HSE06 hybrid DFT run on La5NiTe2 (space group Pbam), (010) surface, 18.8 Å film (remark: doubtful: it includes the strain energy of another functional's geometry) finished: γ_surf = 0.68 J/m²
rVV10 run on MoTe2 (space group P-6m2) finished: directionally averaged hole effective mass (harmonic mean) = 1.757 mₑ
HSE06 hybrid DFT run on Na2H4NiSe2O10 (space group P-1), Cl substituting for O (site 4 of 5), 1 in 20 finished: substitutional energy = 1.81 eV
r2SCAN meta-GGA run on BaInP (space group #62) finished: unit-cell parameter a = 7.707 Å, b-axis lattice constant = 5.030 Å, lattice constant c = 9.413 Å, crystallographic density D_x = 5.154 g/cm^3, average nearest-neighbor distance = 2.807 Å, mean nearest-neighbour (NN) distance of phosphorus for a coordination number of 2 = 2.667 Å
HSE06 hybrid DFT run on CaMg6In4 (space group #187) finished: mean density of states in a window of roughly ±0.4 eV centred on E_F = 0.317 states/eV per atom
r2SCAN meta-GGA run on IrCo2Al4 (space group R-3m), (0001) surface, 12.9 Å film finished: average nearest-neighbor distance = 2.439 Å, film thickness t from the outermost nuclear positions = 11.43 Å, minimum nearest-neighbour distance = 2.392 Å
HSE06 hybrid DFT run on SrCaCu2P2 (space group #164), (11-20) face, t_film = 4.0 Å finished: CBM depth below vacuum = 2.30 eV
EAM (force field) run on PdNi4Cu4 (space group #139) finished: arithmetic mean of the Voigt and Reuss shear moduli = 60.16 GPa, Hill Young's modulus E_H = 156.3 GPa, elastic stiffness constant C11 = 230.5 GPa, elastic stiffness constant C12 = 53.64 GPa, elastic stiffness constant C13 = 106.9 GPa, elastic stiffness constant C33 = 173.3 GPa
DFT (PBEsol) run on La4Ni4FeRu3Al8 (space group #121) finished: mean density of states in a window of roughly ±0.4 eV centred on E_F = 0.799 states/eV per atom, spin polarization near E_F = -12.34 %, maximum atom-resolved spin moment = 1.006 μB, mixing energy relative to LaNiRuAl2 and LaNiFeAl2 in the P4/nmm structure = 3.520 meV/atom
PBEsol+D3(BJ) run on rock-salt InAs (space group Fm-3m), (001) surface, 11.3 Å film (remark: doubtful: it includes the strain energy of another functional's geometry) finished: γ_surf = 0.73 J/m² [experiment: InAs (F-43m): surface energy = 0.43 J/m² (single crystal, (110) face, indentation)]
DFT (PBEsol) run on AgFeZr2F11 (space group #12), substitutional Sc impurity at the Zr site, 1-in-4 replacement finished: net magnetic moment of the simulation cell (spin only) = 9 μB, maximum atom-resolved spin moment = 3.834 μB
HSE06 hybrid DFT run on NiCu5 (space group Amm2), neutral Cu vacancy (site 3 of 5), 36-atom cell, Ni-rich (remark: doubtful: it includes the strain energy of another functional's geometry) finished: ΔE_f = 0.93 eV
HISS+SOC run on Au2ZnAl2 (space group #59) finished: theoretical bandgap energy = 0.00 eV
AM05 run on TiNbWRu (space group #47), neutral Ru-on-W antisite defect, 32-atom simulation cell finished: mean density of states in a window of roughly ±0.4 eV centred on E_F = 0.575 states/eV per atom
B1WC run on H8CdC4N6S4 (space group P-1) finished: theoretical largest E_g near the Fermi energy = 4.616 eV, theoretical energy gap between occupied and unoccupied states = 4.616 eV
r2SCAN meta-GGA run on Y2Ir3GaSi4 (space group C222), Pb substituting for Si (site 3 of 3), 1 in 12 finished: unit-cell parameter a = 5.876 Å, b-axis lattice constant = 5.902 Å, lattice constant c = 10.05 Å, average of the 5 shortest interatomic distances from the doping site = 2.764 Å, ΔV/V (per-atom volumes) = 3.529 %
DFT (PBEsol) run on CsAgSnCl6 (space group P312), (11-20) surface, 6.8 Å film finished: CBM depth below vacuum = 4.93 eV
rev-vdW-DF2 run on YNbSn (space group P4/nmm), (100) surface, 10.4 Å film (remark: doubtful) finished: mean density of states in a window of roughly ±0.2 eV centred on E_F = 0.929 states/eV per atom
mBEEF run on Sn2Ge3Se2Te3 (space group #160) finished: theoretical largest E_g near the Fermi energy = 0.323 eV, theoretical energy gap between occupied and unoccupied states = 0.323 eV
r2SCAN meta-GGA run on L12 FePt3 (space group #221), substitutional Zr impurity at the Fe site, 1-in-8 replacement (remark: not the ground state) finished: mean density of states in a window of roughly ±0.4 eV centred on E_F = 0.724 states/eV per atom, spin polarization near E_F = -28.94 %, net magnetic moment of the simulation cell (spin only) = 34.76 μB, maximum atom-resolved spin moment = 3.641 μB
DFT (PBEsol) run on NaPdPS4 (space group #69), neutral P-on-S antisite defect, 28-atom simulation cell finished: net magnetic moment of the simulation cell (spin only) = 1 μB, maximum atom-resolved spin moment = 0.223 μB
r2SCAN meta-GGA run on Sr4Sb2O (space group I4mm), (100) surface, 7.4 Å film finished: E_vac − E_F = 3.09 eV
r2SCAN meta-GGA run on NaLi2LaBi2 (space group C2/m) finished: theoretical largest E_g near the Fermi energy = 0.524 eV, theoretical energy gap between occupied and unoccupied states = 0.524 eV
MS-B86bl run on Nb2VSi2 (space group P4/mbm), neutral C interstitial, 30-atom cell finished: mean density of states in a window of roughly ±0.4 eV centred on E_F = 0.649 states/eV per atom
HSE06 hybrid DFT run on RhCo (space group #141), (1 1 0) face, t_film = 9.0 Å finished: E_vac − E_F = 4.38 eV
HSE06 hybrid DFT run on β-LiSn, (0 0 1) face, t_film = 10.7 Å finished: theoretical bandgap energy = 0.00 eV [experiment: bulk LiSn (phase not stated): band gap = 0 eV (metallic, no gap)]
HSE12s run on AgHS (space group #40), (1 1 0) face, t_film = 10.8 Å finished: CBM depth below vacuum = 3.45 eV
r2SCAN+rVV10 run on Cd3S2Se (space group Immm), neutral Cd vacancy (site 2 of 2), 30-atom cell, from the pure elements (remark: doubtful: it includes the strain energy of another functional's geometry) finished: ΔE_f = 3.10 eV
DFT (PBEsol) run on IrAgGe2 (space group Pmn21) finished: unit-cell parameter a = 3.684 Å, b-axis lattice constant = 5.773 Å, lattice constant c = 6.195 Å, crystallographic density D_x = 11.22 g/cm^3, average nearest-neighbor distance = 2.480 Å, minimum nearest-neighbour distance = 2.473 Å
r2SCAN meta-GGA run on In6AlAs4Sb3 (space group Cm), Pb substituting for In (site 3 of 6), 1 in 18 finished: unit-cell parameter a = 7.689 Å, b-axis lattice constant = 4.440 Å, lattice constant c = 25.41 Å, average of the 4 shortest interatomic distances from the doping site = 2.804 Å, ΔV/V (per-atom volumes) = 1.014 %
MACE-MPA-0 (machine-learned potential) run on Rb2Bi2O5 (space group P1) (remark: doubtful: the cells may differ in a second way, such as a distortion that only some of them made, so their differences needn't come from the stated change) finished: arithmetic mean of the Voigt and Reuss shear moduli = 11.99 GPa, Hill Young's modulus E_H = 30.64 GPa, maximum zone-centre phonon frequency ω_max of the modelled cell = 552.2 1/cm
EAM (force field) run on W4Mo3 (space group #12), (0 0 1) face, t_film = 15.6 Å finished: γ_surf = 3.30 J/m²